Relaxed structures from a DFT study of the reaction O-H* + O-Ti(C5H5)(NMe2)2* → (O)2Ti(C5H5)(NMe2)* + HNMe2 (later ligand exchange; following O-H* + TiCp(NMe2)3 → O-Ti(C5H5)(NMe2)2* + HNMe2; the grafted Ti is bonded to one O of the surface) on hydroxylated anatase TiO2(001), with 4.7 terminal OH per nm²

They can include metastable forms and reference structures, such as a clean host or a free molecule. Learned potentials proposed many of the starting structures, and made any amorphous part.

A slab (C9H28N2O78Ti37), relaxed in r2SCAN+rVV10 with the first 63 atoms held:
154
Lattice="11.3252 0 0 0 11.3252 0 0 0 27.5" pbc="T T F"
H 8.209 0.358 6
H 1.219 0.565 6.51
H 5.074 3.08 6.616
O 7.602 0.597 6.709
H 11.316 2.146 6.725
O 0.296 0.587 6.818
O 3.492 0.589 6.821
H 3.692 1.567 6.768
H 7.426 2.144 6.76
O 11.254 3.138 6.787
O 4.137 3.077 6.883
O 7.269 3.125 6.881
O 0.017 5.879 7.621
O 3.733 5.895 7.627
O 7.56 5.909 7.598
O 11.28 9.149 7.622
O 3.805 9.166 7.598
O 7.571 9.197 7.658
Ti 11.31 4.165 8.206
Ti 3.755 10.856 8.22
Ti 7.536 10.867 8.233
Ti 3.772 4.221 8.28
Ti 7.527 4.213 8.252
Ti 11.322 10.812 8.269
Ti -0.001 7.499 8.414
Ti 3.772 7.538 8.405
Ti 7.549 7.511 8.417
O 5.666 11.151 8.643
O 1.909 3.917 8.657
O 9.411 4.004 8.693
O 9.453 11.131 8.65
O 5.644 4.198 8.778
O 5.663 7.532 8.775
O 9.434 7.519 8.785
O 1.884 7.566 8.78
O 1.871 10.9 8.752
O 3.765 3.738 10.233
O 7.541 3.722 10.218
O 11.323 3.737 10.187
O 7.551 11.246 10.197
O 11.315 11.25 10.237
O 3.781 11.277 10.204
O 3.774 7.502 10.328
O 7.546 7.479 10.333
O 11.324 7.494 10.337
Ti 1.874 3.714 10.639
Ti 9.431 3.734 10.633
Ti 5.655 11.305 10.639
Ti 9.438 11.298 10.65
Ti 5.659 3.75 10.664
Ti 1.887 7.501 10.727
Ti 5.658 7.518 10.728
Ti 9.437 7.509 10.728
Ti 1.89 11.271 10.658
O 1.876 1.839 11.058
O 5.665 1.846 11.059
O 9.434 1.844 11.06
O 1.883 5.615 11.093
O 5.657 5.631 11.125
O 9.435 5.617 11.103
O 1.894 9.389 11.119
O 5.66 9.404 11.093
O 9.427 9.398 11.096
O 5.651 11.301 12.628
O 9.443 11.28 12.601
O 1.887 3.727 12.672
O 5.656 3.729 12.69
O 9.427 3.722 12.684
O 1.88 7.513 12.665
O 5.677 7.52 12.699
O 9.414 7.503 12.699
O 1.887 11.294 12.657
Ti 1.882 9.415 13.038
Ti 5.664 9.42 13.031
Ti 9.431 9.402 13.031
Ti 9.442 1.831 13.068
Ti 1.894 1.863 13.103
Ti 5.658 1.851 13.107
Ti 1.879 5.615 13.09
Ti 5.677 5.599 13.128
Ti 9.408 5.578 13.135
O 3.773 9.419 13.424
O 11.319 9.398 13.432
O 7.549 9.452 13.429
O 0.005 1.832 13.507
O 7.552 1.84 13.513
O 3.779 5.625 13.527
O 11.307 5.602 13.545
O 3.767 1.832 13.556
O 7.537 5.607 13.591
O 9.451 1.372 14.948
O 1.888 6.073 14.967
O 1.884 9.388 14.987
O 5.661 9.444 14.978
O 9.434 9.45 14.984
O 5.684 1.627 15.054
O 1.856 1.702 15.091
O 5.629 5.806 15.132
O 9.436 5.774 15.128
Ti 3.771 9.437 15.34
Ti 7.548 9.443 15.353
Ti 11.32 9.391 15.354
Ti 3.779 1.444 15.541
Ti 7.572 1.414 15.469
Ti 11.315 1.376 15.464
Ti 0.006 6.065 15.495
Ti 3.756 6.115 15.468
Ti 7.539 6.059 15.62
O 3.799 7.788 16.116
O 7.554 7.784 16.115
O 11.28 7.756 16.147
O 0.047 11.039 16.14
O 3.755 11.067 16.141
O 7.526 11.065 16.174
O 10.895 2.54 16.836
O 7.894 2.605 16.762
H 7.693 3.57 16.914
H 0.093 4.001 16.916
O 0.38 4.961 16.859
O 3.354 5.012 16.899
O 3.836 2.482 16.961
H 9.933 2.6 17.003
H 3.722 3.472 16.999
H 2.387 4.977 17.062
O 7.48 5.162 17.148
H 5.215 6.841 18.035
H 5.618 8.548 18.131
H 5.97 2.815 18.301
H 9.214 7.177 18.252
H 10.749 6.31 18.426
C 5.558 7.621 18.718
C 9.871 6.673 18.963
Ti 7.379 5.473 19.093
C 6.142 3.398 19.191
H 4.417 4.798 19.164
N 6.843 7.289 19.287
H 4.784 7.759 19.489
N 9.194 5.56 19.628
C 5.31 4.442 19.658
H 10.205 7.418 19.698
H 7.461 9.253 19.712
H 10.985 4.496 19.862
H 8.053 2.586 19.967
C 7.232 3.278 20.074
C 7.299 8.29 20.219
C 10.129 4.839 20.459
H 8.234 7.987 20.687
C 5.877 4.96 20.844
H 9.668 3.97 20.921
H 6.557 8.464 21.013
C 7.07 4.249 21.097
H 10.528 5.485 21.254
H 5.49 5.78 21.429
H 7.742 4.428 21.922

A slab (C9H28N2O78Ti37), relaxed in r2SCAN+rVV10 with the first 63 atoms held:
154
Lattice="11.3252 0 0 0 11.3252 0 0 0 27.5" pbc="T T F"
H 8.209 0.358 6
H 1.219 0.565 6.51
H 5.074 3.08 6.616
O 7.602 0.597 6.709
H 11.316 2.146 6.725
O 0.296 0.587 6.818
O 3.492 0.589 6.821
H 3.692 1.567 6.768
H 7.426 2.144 6.76
O 11.254 3.138 6.787
O 4.137 3.077 6.883
O 7.269 3.125 6.881
O 0.017 5.879 7.621
O 3.733 5.895 7.627
O 7.56 5.909 7.598
O 11.28 9.149 7.622
O 3.805 9.166 7.598
O 7.571 9.197 7.658
Ti 11.31 4.165 8.206
Ti 3.755 10.856 8.22
Ti 7.536 10.867 8.233
Ti 3.772 4.221 8.28
Ti 7.527 4.213 8.252
Ti 11.322 10.812 8.269
Ti -0.001 7.499 8.414
Ti 3.772 7.538 8.405
Ti 7.549 7.511 8.417
O 5.666 11.151 8.643
O 1.909 3.917 8.657
O 9.411 4.004 8.693
O 9.453 11.131 8.65
O 5.644 4.198 8.778
O 5.663 7.532 8.775
O 9.434 7.519 8.785
O 1.884 7.566 8.78
O 1.871 10.9 8.752
O 3.765 3.738 10.233
O 7.541 3.722 10.218
O 11.323 3.737 10.187
O 7.551 11.246 10.197
O 11.315 11.25 10.237
O 3.781 11.277 10.204
O 3.774 7.502 10.328
O 7.546 7.479 10.333
O 11.324 7.494 10.337
Ti 1.874 3.714 10.639
Ti 9.431 3.734 10.633
Ti 5.655 11.305 10.639
Ti 9.438 11.298 10.65
Ti 5.659 3.75 10.664
Ti 1.887 7.501 10.727
Ti 5.658 7.518 10.728
Ti 9.437 7.509 10.728
Ti 1.89 11.271 10.658
O 1.876 1.839 11.058
O 5.665 1.846 11.059
O 9.434 1.844 11.06
O 1.883 5.615 11.093
O 5.657 5.631 11.125
O 9.435 5.617 11.103
O 1.894 9.389 11.119
O 5.66 9.404 11.093
O 9.427 9.398 11.096
O 5.642 11.298 12.622
O 9.436 11.282 12.605
O 1.885 3.728 12.672
O 5.656 3.73 12.691
O 9.427 3.723 12.685
O 1.877 7.512 12.669
O 5.679 7.518 12.701
O 9.42 7.506 12.697
O 1.893 11.294 12.656
Ti 1.885 9.415 13.037
Ti 5.663 9.417 13.031
Ti 9.43 9.405 13.03
Ti 5.645 1.846 13.099
Ti 9.431 1.836 13.071
Ti 1.891 1.864 13.099
Ti 1.877 5.614 13.094
Ti 5.683 5.596 13.13
Ti 9.42 5.584 13.134
O 3.773 9.413 13.426
O 11.319 9.413 13.428
O 7.548 9.453 13.429
O 0.001 1.826 13.504
O 7.541 1.837 13.504
O 3.784 5.628 13.534
O 3.759 1.841 13.552
O 7.543 5.612 13.593
O 11.313 5.601 13.55
O 9.441 1.408 14.958
O 5.666 1.575 15.032
O 1.891 6.045 14.983
O 1.886 9.384 14.986
O 5.661 9.443 14.978
O 9.433 9.435 14.984
O 1.854 1.706 15.091
O 5.642 5.78 15.147
O 9.445 5.81 15.116
Ti 3.771 9.427 15.343
Ti 11.321 9.408 15.346
Ti 7.547 9.439 15.355
Ti 3.774 1.432 15.543
Ti 7.55 1.403 15.458
Ti 11.314 1.392 15.455
Ti 0.013 6.083 15.515
Ti 3.766 6.095 15.473
Ti 7.555 6.06 15.617
O 3.816 7.772 16.117
O 7.542 7.782 16.138
O 11.295 7.777 16.144
O 0.038 11.054 16.133
O 3.742 11.054 16.143
O 7.536 11.051 16.18
O 7.764 2.601 16.739
O 10.92 2.571 16.826
H 7.623 3.572 16.922
O 0.327 5.033 16.931
O 3.375 4.991 16.904
O 3.855 2.462 16.967
H 9.964 2.619 17.006
H 3.751 3.453 17.007
H 0.084 4.064 16.968
H 2.418 4.982 17.103
O 7.59 5.156 17.146
H 5.28 6.967 17.759
H 9.319 7.296 17.996
H 10.906 6.942 18.671
C 5.63 6.75 18.754
H 8.585 1.902 18.929
C 9.848 7.07 18.925
Ti 7.557 5.347 19.094
H 7.131 8.358 19.073
H 9.536 3.383 19.154
H 4.505 4.922 19.292
H 6.254 1.868 19.414
N 9.331 5.868 19.546
C 6.599 7.499 19.456
C 8.734 2.776 19.573
C 5.223 5.677 19.571
H 9.759 7.943 19.592
N 7.494 3.537 19.692
C 6.439 2.659 20.153
H 5.506 3.193 20.307
H 9.057 2.415 20.56
H 11.088 5.316 20.553
C 6.792 6.894 20.718
C 10.036 5.551 20.765
C 5.947 5.763 20.787
H 6.722 2.17 21.096
H 9.585 4.694 21.265
H 10.027 6.4 21.465
H 7.487 7.217 21.479
H 5.884 5.076 21.617

A slab (C9H28N2O78Ti37), relaxed in r2SCAN+rVV10 with the first 63 atoms held:
154
Lattice="11.3252 0 0 0 11.3252 0 0 0 27.5" pbc="T T F"
H 8.209 0.358 6
H 1.219 0.565 6.51
H 5.074 3.08 6.616
O 7.602 0.597 6.709
H 11.316 2.146 6.725
O 0.296 0.587 6.818
O 3.492 0.589 6.821
H 3.692 1.567 6.768
H 7.426 2.144 6.76
O 11.254 3.138 6.787
O 4.137 3.077 6.883
O 7.269 3.125 6.881
O 0.017 5.879 7.621
O 3.733 5.895 7.627
O 7.56 5.909 7.598
O 11.28 9.149 7.622
O 3.805 9.166 7.598
O 7.571 9.197 7.658
Ti 11.31 4.165 8.206
Ti 3.755 10.856 8.22
Ti 7.536 10.867 8.233
Ti 3.772 4.221 8.28
Ti 7.527 4.213 8.252
Ti 11.322 10.812 8.269
Ti -0.001 7.499 8.414
Ti 3.772 7.538 8.405
Ti 7.549 7.511 8.417
O 5.666 11.151 8.643
O 1.909 3.917 8.657
O 9.411 4.004 8.693
O 9.453 11.131 8.65
O 5.644 4.198 8.778
O 5.663 7.532 8.775
O 9.434 7.519 8.785
O 1.884 7.566 8.78
O 1.871 10.9 8.752
O 3.765 3.738 10.233
O 7.541 3.722 10.218
O 11.323 3.737 10.187
O 7.551 11.246 10.197
O 11.315 11.25 10.237
O 3.781 11.277 10.204
O 3.774 7.502 10.328
O 7.546 7.479 10.333
O 11.324 7.494 10.337
Ti 1.874 3.714 10.639
Ti 9.431 3.734 10.633
Ti 5.655 11.305 10.639
Ti 9.438 11.298 10.65
Ti 5.659 3.75 10.664
Ti 1.887 7.501 10.727
Ti 5.658 7.518 10.728
Ti 9.437 7.509 10.728
Ti 1.89 11.271 10.658
O 1.876 1.839 11.058
O 5.665 1.846 11.059
O 9.434 1.844 11.06
O 1.883 5.615 11.093
O 5.657 5.631 11.125
O 9.435 5.617 11.103
O 1.894 9.389 11.119
O 5.66 9.404 11.093
O 9.427 9.398 11.096
O 5.649 11.285 12.603
O 9.448 11.295 12.64
O 1.869 3.723 12.675
O 5.673 3.723 12.694
O 9.428 3.725 12.68
O 1.895 7.515 12.659
O 5.654 7.516 12.698
O 9.43 7.505 12.688
O 1.872 11.295 12.661
Ti 1.883 9.415 13.04
Ti 5.655 9.41 13.03
Ti 9.437 9.413 13.03
Ti 5.657 1.828 13.079
Ti 1.86 1.859 13.125
Ti 9.448 1.86 13.109
Ti 1.893 5.612 13.08
Ti 5.668 5.588 13.122
Ti 9.43 5.594 13.121
O 3.769 9.42 13.438
O 7.546 9.411 13.417
O 11.324 9.379 13.431
O 7.553 1.822 13.516
O 3.76 1.851 13.532
O 0.001 5.603 13.527
O 3.779 5.604 13.525
O 11.31 1.839 13.572
O 7.544 5.625 13.576
O 5.665 1.391 14.96
O 1.902 6.113 14.955
O 1.882 9.378 14.997
O 5.66 9.446 14.979
O 9.434 9.401 14.975
O 1.884 1.675 15.107
O 9.405 1.666 15.103
O 5.629 5.788 15.111
O 9.461 5.827 15.081
Ti 7.546 9.384 15.335
Ti 3.772 9.415 15.359
Ti 11.321 9.371 15.355
Ti 3.79 1.404 15.487
Ti 7.538 1.371 15.473
Ti 0.022 6.064 15.471
Ti 3.763 6.099 15.475
Ti 11.311 1.412 15.601
Ti 7.552 6.043 15.555
O 3.824 7.77 16.141
O 7.538 7.755 16.131
O 7.58 11.028 16.129
O 11.316 11.022 16.149
O 11.289 7.749 16.167
O 3.729 11.048 16.158
O 0.388 4.883 16.762
O 3.338 4.937 16.845
O 4.112 2.494 16.87
O 7.125 2.487 16.884
H 3.847 3.461 16.922
H 0.149 3.929 16.92
H 7.464 4.033 17.015
H 2.37 4.881 16.995
O 7.571 5.025 16.989
O 11.24 2.339 17.106
H 6.164 2.502 17.071
H 2.37 0.823 17.888
H 9.7 11.094 18.107
H 9.265 3.847 18.504
H 10.105 5.397 18.507
H 8.029 0.024 18.589
C 9.065 0.07 18.942
C 1.904 0.947 18.85
H 0.574 10.495 18.956
Ti 11.127 2.103 19.055
C 9.842 4.534 19.125
C 0.961 0.064 19.422
N 9.38 1.412 19.387
H 2.761 2.858 19.574
C 2.11 2.013 19.744
N 11.041 3.894 19.659
H 0.81 5.678 19.693
H 9.178 10.658 19.754
H 7.426 1.977 19.906
H 9.189 4.879 19.937
C 8.42 1.874 20.363
C 0.527 4.856 20.365
C 0.587 0.577 20.683
H 8.712 2.838 20.776
H 1.438 4.406 20.752
C 1.287 1.788 20.878
H 8.328 1.16 21.195
H 11.297 5.298 21.204
H 11.189 0.145 21.358
H 1.194 2.431 21.74

A slab (C9H28N2O78Ti37), relaxed in r2SCAN+rVV10 with the first 63 atoms held:
154
Lattice="11.3252 0 0 0 11.3252 0 0 0 27.5" pbc="T T F"
H 8.209 0.358 6
H 1.219 0.565 6.51
H 5.074 3.08 6.616
O 7.602 0.597 6.709
H 11.316 2.146 6.725
O 0.296 0.587 6.818
O 3.492 0.589 6.821
H 3.692 1.567 6.768
H 7.426 2.144 6.76
O 11.254 3.138 6.788
O 4.137 3.077 6.883
O 7.269 3.125 6.881
O 0.017 5.879 7.621
O 3.733 5.895 7.627
O 7.56 5.909 7.598
O 11.28 9.149 7.622
O 3.805 9.166 7.598
O 7.571 9.197 7.658
Ti 11.31 4.165 8.206
Ti 3.755 10.856 8.22
Ti 7.536 10.867 8.233
Ti 3.772 4.221 8.28
Ti 7.527 4.213 8.252
Ti 11.322 10.812 8.269
Ti -0.001 7.499 8.414
Ti 3.772 7.538 8.405
Ti 7.549 7.511 8.417
O 9.453 11.131 8.65
O 5.666 11.151 8.643
O 1.91 3.917 8.657
O 9.411 4.004 8.693
O 5.644 4.198 8.778
O 5.663 7.532 8.775
O 9.434 7.519 8.785
O 1.884 7.566 8.78
O 1.871 10.9 8.752
O 3.765 3.738 10.233
O 7.541 3.722 10.218
O 11.323 3.737 10.187
O 7.551 11.246 10.197
O 11.315 11.25 10.237
O 3.781 11.277 10.204
O 3.774 7.502 10.328
O 7.546 7.479 10.333
O 11.324 7.494 10.337
Ti 1.874 3.714 10.639
Ti 9.431 3.734 10.633
Ti 5.655 11.305 10.639
Ti 9.438 11.298 10.65
Ti 5.659 3.75 10.664
Ti 1.887 7.501 10.727
Ti 5.658 7.518 10.728
Ti 9.437 7.51 10.728
Ti 1.89 11.271 10.658
O 1.876 1.839 11.058
O 5.665 1.846 11.06
O 9.434 1.844 11.06
O 1.883 5.615 11.093
O 5.657 5.632 11.125
O 9.435 5.617 11.103
O 1.894 9.389 11.119
O 5.66 9.404 11.093
O 9.427 9.398 11.096
O 1.897 11.295 12.65
O 5.657 11.283 12.595
O 9.42 11.3 12.631
O 1.865 3.722 12.672
O 5.673 3.727 12.696
O 9.437 3.726 12.679
O 1.887 7.508 12.686
O 5.643 7.52 12.695
O 9.447 7.511 12.694
Ti 1.887 9.411 13.037
Ti 5.656 9.409 13.028
Ti 9.425 9.416 13.024
Ti 5.662 1.83 13.065
Ti 1.885 1.856 13.102
Ti 9.431 1.864 13.096
Ti 1.882 5.603 13.118
Ti 5.659 5.595 13.133
Ti 9.445 5.597 13.132
O 3.771 9.436 13.438
O 7.54 9.408 13.423
O 11.321 9.446 13.411
O 7.549 1.835 13.504
O 3.775 1.855 13.512
O 11.314 1.817 13.553
O 0.001 5.606 13.557
O 3.77 5.599 13.559
O 7.551 5.636 13.572
O 5.671 1.341 14.938
O 1.877 9.403 14.993
O 5.66 9.445 14.987
O 9.429 9.459 14.964
O 1.905 1.65 15.06
O 9.398 1.671 15.078
O 5.647 5.842 15.094
O 9.455 5.815 15.095
O 1.884 5.938 15.054
Ti 7.544 9.41 15.348
Ti 11.312 9.458 15.32
Ti 3.772 9.429 15.355
Ti 3.794 1.395 15.467
Ti 7.533 1.373 15.463
Ti 11.321 1.457 15.518
Ti 3.775 6.082 15.539
Ti 7.555 6.073 15.549
Ti 0.002 6.098 15.554
O 3.789 7.775 16.136
O 7.571 7.783 16.144
O 11.256 7.803 16.084
O 11.32 11.087 16.143
O 3.73 11.046 16.173
O 7.585 11.044 16.161
O 4.148 2.544 16.782
O 7.102 2.534 16.828
O 0 2.556 16.908
H 0.047 3.546 16.944
H 3.942 3.527 16.868
H 6.138 2.533 17.005
H 7.404 4.077 16.988
O 3.636 5.035 17.008
O 7.54 5.066 16.999
O 0.179 5.169 17.091
H 3.019 5.077 17.835
H 1.446 8.673 17.785
H 2.257 7.129 17.989
H 9.18 4.017 18.291
H 1.881 2.894 18.506
C 1.714 7.91 18.523
Ti 0.396 5.52 18.951
H 10.818 9.2 18.977
H 3.507 3.15 19.14
C 9.683 4.333 19.189
N 0.531 7.395 19.196
H 2.408 8.366 19.242
C 2.449 3.385 19.297
N 2.242 4.833 19.271
H 8.853 6.364 19.498
H 11.049 2.64 19.595
C 9.521 5.582 19.825
C 11.093 8.482 19.761
C 10.673 3.609 19.883
H 4.155 5.292 20.03
H 10.179 8.13 20.23
H 2.155 2.956 20.265
C 3.098 5.457 20.276
H 2.923 6.53 20.333
H 0.358 9.03 20.509
C 10.411 5.622 20.93
C 11.124 4.405 20.962
H 2.919 5.027 21.271
H 10.55 6.445 21.612
H 0.573 4.143 21.668

A slab (C9H28N2O78Ti37), relaxed in r2SCAN+rVV10 with the first 63 atoms held:
154
Lattice="11.3252 0 0 0 11.3252 0 0 0 30" pbc="T T F"
H 8.209 0.358 6
H 1.219 0.565 6.51
H 5.074 3.08 6.616
O 7.602 0.597 6.709
H 11.316 2.146 6.725
O 0.296 0.587 6.818
O 3.492 0.589 6.821
H 3.692 1.567 6.768
H 7.426 2.144 6.76
O 11.254 3.138 6.788
O 4.137 3.077 6.883
O 7.269 3.125 6.881
O 0.017 5.879 7.621
O 3.733 5.895 7.627
O 7.56 5.909 7.598
O 11.28 9.149 7.622
O 3.805 9.166 7.598
O 7.571 9.197 7.658
Ti 11.31 4.165 8.206
Ti 3.755 10.856 8.22
Ti 7.536 10.867 8.233
Ti 3.772 4.221 8.28
Ti 7.527 4.213 8.252
Ti 11.322 10.812 8.269
Ti -0.001 7.499 8.414
Ti 3.772 7.538 8.405
Ti 7.549 7.511 8.417
O 9.453 11.131 8.65
O 5.666 11.151 8.643
O 1.91 3.917 8.657
O 9.411 4.004 8.693
O 5.644 4.198 8.778
O 5.663 7.532 8.775
O 9.434 7.519 8.785
O 1.884 7.566 8.78
O 1.871 10.9 8.752
O 3.765 3.738 10.233
O 7.541 3.722 10.218
O 11.323 3.737 10.187
O 7.551 11.246 10.197
O 11.315 11.25 10.237
O 3.781 11.277 10.204
O 3.774 7.502 10.328
O 7.546 7.479 10.333
O 11.324 7.494 10.337
Ti 1.874 3.714 10.639
Ti 9.431 3.734 10.633
Ti 5.655 11.305 10.639
Ti 9.438 11.298 10.65
Ti 5.659 3.75 10.664
Ti 1.887 7.501 10.727
Ti 5.658 7.518 10.728
Ti 9.437 7.51 10.728
Ti 1.89 11.271 10.658
O 1.876 1.839 11.058
O 5.665 1.846 11.06
O 9.434 1.844 11.06
O 1.883 5.615 11.093
O 5.657 5.632 11.125
O 9.435 5.617 11.103
O 1.894 9.389 11.119
O 5.66 9.404 11.093
O 9.427 9.398 11.096
O 1.896 11.295 12.649
O 5.657 11.283 12.595
O 9.419 11.3 12.632
O 1.865 3.721 12.672
O 5.672 3.728 12.695
O 9.437 3.726 12.678
O 1.887 7.508 12.686
O 5.643 7.52 12.695
O 9.446 7.511 12.694
Ti 1.888 9.41 13.037
Ti 5.657 9.409 13.028
Ti 9.426 9.417 13.024
Ti 5.658 1.83 13.064
Ti 1.881 1.856 13.103
Ti 9.427 1.864 13.096
Ti 1.883 5.603 13.119
Ti 5.661 5.595 13.133
Ti 9.446 5.597 13.131
O 3.771 9.436 13.438
O 7.539 9.408 13.422
O 11.32 9.446 13.41
O 7.549 1.835 13.504
O 3.775 1.856 13.513
O 11.314 1.816 13.553
O 0 5.606 13.557
O 3.769 5.6 13.559
O 7.55 5.638 13.571
O 5.671 1.34 14.939
O 1.877 9.4 14.992
O 5.659 9.444 14.987
O 9.429 9.458 14.964
O 1.905 1.649 15.06
O 9.398 1.67 15.078
O 5.646 5.839 15.094
O 9.454 5.812 15.095
O 1.884 5.936 15.055
Ti 7.542 9.409 15.348
Ti 11.311 9.457 15.32
Ti 3.771 9.427 15.355
Ti 3.795 1.395 15.468
Ti 7.533 1.373 15.463
Ti 11.322 1.456 15.518
Ti 3.774 6.08 15.538
Ti 7.555 6.071 15.549
Ti 0.001 6.095 15.554
O 3.788 7.773 16.134
O 7.571 7.782 16.143
O 11.255 7.801 16.083
O 11.32 11.085 16.143
O 3.73 11.044 16.172
O 7.585 11.043 16.161
O 4.146 2.542 16.784
O 7.103 2.534 16.829
O 0 2.553 16.909
H 0.047 3.543 16.946
H 3.941 3.525 16.872
H 6.139 2.531 17.008
H 7.402 4.076 16.989
O 3.636 5.032 17.009
O 7.537 5.065 16.999
O 0.178 5.166 17.091
H 3.018 5.08 17.831
H 1.446 8.671 17.784
H 2.258 7.129 18.001
H 9.183 4.003 18.283
H 1.877 2.897 18.509
C 1.709 7.911 18.526
Ti 0.388 5.519 18.952
H 10.805 9.196 18.958
H 3.501 3.156 19.146
C 9.678 4.325 19.183
N 0.522 7.394 19.192
H 2.395 8.372 19.25
C 2.442 3.388 19.302
N 2.232 4.835 19.279
H 8.834 6.352 19.48
H 11.05 2.64 19.603
C 11.077 8.482 19.747
C 9.505 5.575 19.814
C 10.667 3.608 19.886
H 4.142 5.299 20.042
H 10.16 8.129 20.21
H 2.148 2.956 20.269
C 3.083 5.46 20.286
H 2.905 6.531 20.346
H 0.334 9.035 20.497
C 10.389 5.623 20.923
C 11.108 4.41 20.965
H 2.905 5.026 21.28
H 10.52 6.449 21.605
H 0.554 4.155 21.676

A slab (C9H28N2O78Ti37), relaxed in r2SCAN+rVV10 with the first 63 atoms held:
154
Lattice="11.3252 0 0 0 11.3252 0 0 0 30" pbc="T T F"
H 8.209 0.358 6
H 1.219 0.565 6.51
H 5.074 3.08 6.616
O 7.602 0.597 6.709
H 11.316 2.146 6.725
O 0.296 0.587 6.818
O 3.492 0.589 6.821
H 3.692 1.567 6.768
H 7.426 2.144 6.76
O 11.254 3.138 6.788
O 4.137 3.077 6.883
O 7.269 3.125 6.881
O 0.017 5.879 7.621
O 3.733 5.895 7.627
O 7.56 5.909 7.598
O 11.28 9.149 7.622
O 3.805 9.166 7.598
O 7.571 9.197 7.658
Ti 11.31 4.165 8.206
Ti 3.755 10.856 8.22
Ti 7.536 10.867 8.233
Ti 3.772 4.221 8.28
Ti 7.527 4.213 8.252
Ti 11.322 10.812 8.269
Ti -0.001 7.499 8.414
Ti 3.772 7.538 8.405
Ti 7.549 7.511 8.417
O 9.453 11.131 8.65
O 5.666 11.151 8.643
O 1.91 3.917 8.657
O 9.411 4.004 8.693
O 5.644 4.198 8.778
O 5.663 7.532 8.775
O 9.434 7.519 8.785
O 1.884 7.566 8.78
O 1.871 10.9 8.752
O 3.765 3.738 10.233
O 7.541 3.722 10.218
O 11.323 3.737 10.187
O 7.551 11.246 10.197
O 11.315 11.25 10.237
O 3.781 11.277 10.204
O 3.774 7.502 10.328
O 7.546 7.479 10.333
O 11.324 7.494 10.337
Ti 1.874 3.714 10.639
Ti 9.431 3.734 10.633
Ti 5.655 11.305 10.639
Ti 9.438 11.298 10.65
Ti 5.659 3.75 10.664
Ti 1.887 7.501 10.727
Ti 5.658 7.518 10.728
Ti 9.437 7.51 10.728
Ti 1.89 11.271 10.658
O 1.876 1.839 11.058
O 5.665 1.846 11.06
O 9.434 1.844 11.06
O 1.883 5.615 11.093
O 5.657 5.632 11.125
O 9.435 5.617 11.103
O 1.894 9.389 11.119
O 5.66 9.404 11.093
O 9.427 9.398 11.096
O 1.896 11.295 12.65
O 5.657 11.283 12.596
O 9.42 11.3 12.632
O 1.865 3.722 12.673
O 5.672 3.728 12.696
O 9.436 3.726 12.679
O 1.886 7.508 12.686
O 5.643 7.52 12.695
O 9.446 7.511 12.694
Ti 1.886 9.41 13.037
Ti 5.655 9.409 13.028
Ti 9.424 9.416 13.024
Ti 5.661 1.83 13.065
Ti 1.884 1.856 13.103
Ti 9.431 1.864 13.096
Ti 1.88 5.603 13.117
Ti 5.659 5.596 13.132
Ti 9.444 5.597 13.131
O 3.771 9.436 13.438
O 7.539 9.408 13.423
O 11.32 9.446 13.411
O 7.549 1.834 13.505
O 3.774 1.856 13.513
O 11.313 1.818 13.553
O 0 5.605 13.556
O 3.77 5.6 13.559
O 7.55 5.637 13.572
O 5.67 1.345 14.94
O 1.877 9.403 14.993
O 5.659 9.444 14.987
O 9.428 9.458 14.964
O 1.904 1.648 15.06
O 9.398 1.671 15.079
O 5.646 5.841 15.095
O 9.454 5.814 15.095
O 1.884 5.937 15.054
Ti 7.543 9.41 15.348
Ti 11.311 9.457 15.32
Ti 3.771 9.428 15.355
Ti 3.793 1.395 15.469
Ti 7.533 1.374 15.463
Ti 11.321 1.455 15.518
Ti 3.774 6.082 15.537
Ti 7.555 6.072 15.549
Ti 0.002 6.095 15.553
O 3.787 7.773 16.135
O 7.57 7.783 16.144
O 11.255 7.802 16.083
O 11.319 11.085 16.144
O 3.73 11.045 16.173
O 7.584 11.044 16.16
O 4.141 2.541 16.788
O 7.105 2.535 16.83
O 0.002 2.552 16.91
H 0.05 3.542 16.943
H 3.939 3.524 16.874
H 6.142 2.532 17.01
H 7.404 4.078 16.99
O 3.636 5.033 17.009
O 7.539 5.067 17.001
O 0.178 5.162 17.085
H 3.016 5.085 17.824
H 1.443 8.669 17.778
H 2.268 7.139 18.029
H 9.193 3.968 18.27
H 1.877 2.901 18.515
C 1.697 7.919 18.534
Ti 0.381 5.518 18.948
H 10.758 9.174 18.891
H 3.5 3.169 19.151
C 9.678 4.306 19.17
N 0.501 7.396 19.177
C 2.439 3.396 19.308
N 2.221 4.842 19.286
H 2.36 8.395 19.27
H 8.814 6.329 19.437
H 11.058 2.637 19.622
C 11.03 8.481 19.699
C 9.489 5.561 19.786
C 10.666 3.605 19.89
H 4.129 5.317 20.047
H 10.112 8.123 20.157
H 2.148 2.962 20.275
C 3.07 5.471 20.292
H 2.884 6.541 20.353
H 0.267 9.059 20.445
C 10.362 5.629 20.903
C 11.091 4.423 20.963
H 2.895 5.035 21.286
H 10.48 6.464 21.575
H 0.534 4.182 21.684
